First-principles data

## CaGeF6 in Fm-3m
SevenNet-l3i5+D3(BJ) (machine-learned potential) results
heat of formation: -3.1 eV atom⁻¹

## Ti8CO in Fm-3m
MACE-MPA-0 (machine-learned potential) results
heat of formation: -0.7 eV atom⁻¹

## TaNbGaB in Cm
PET-OMat-S (machine-learned potential) results
heat of formation: -0.4 eV atom⁻¹

## Ni3In2Ge in P6/mmm
SCAN+rVV10 results
heat of formation: -0.2 eV atom⁻¹

## In2SSe2 in Imm2
PBEsol+D4 results
heat of formation: -0.5 eV atom⁻¹

## Pd2Al in C2/m
optB88-vdW results
remark: doubtful: it includes the strain energy of another functional's geometry
heat of formation: -0.7 eV atom⁻¹

## SrLa2Ga3 in P4/mmm
DFT (PBEsol) results
heat of formation: -0.5 eV atom⁻¹

## Mn2Fe2PdNi in P2/m
MACE-MPA-0 (machine-learned potential) results
heat of formation: 0.1 eV atom⁻¹